First-principles data

At the HSEsol level, magnesium beryllium nitride (MgBe₅N₄) (R3m) shows a formation energy of -1.16 eV/atom.
At the r2SCAN+D4 level, VOICl₆ (P1̄) shows a net spin moment of 0.00 μ_B/atom.
According to r2SCAN, nickel palladium silicide (NiPdSi₂) (P4/nmm) (spin-restricted) has a B0 of 173 GPa.
According to PBE, vacancy-ordered double perovskite Cs2WCl6 (Fm-3m) has a theoretical energy band gap of 0.00 eV.
At the r2SCAN+D4 level, V2Pt3 (C2/m) shows a formation energy of -0.59 eV/atom.
At the r2SCAN level, CsAg2ZrF8 (P-1) (remark: the magnetic order is undecided) shows a net spin moment of 0.08 μ_B/atom.
At the r2SCAN+rVV10 level, gold chloride (AuCl) (Ibam) shows a volumetric mass density of 7.92 g/cm^3, a formation energy with respect to competing phases of 52 meV/atom and a cohesion energy of 2.83 eV/atom. Experiment gives AuCl (I41/amd) a cohesive energy of 526 kJ/mol (heats of formation). Experiment gives AuCl (tetragonal, I41/amd) a density of 7.81 g/cm³.
According to r2SCAN0, CsRbTeF₆ (P3) has a mean atomic volume of 18.6 A^3/atom.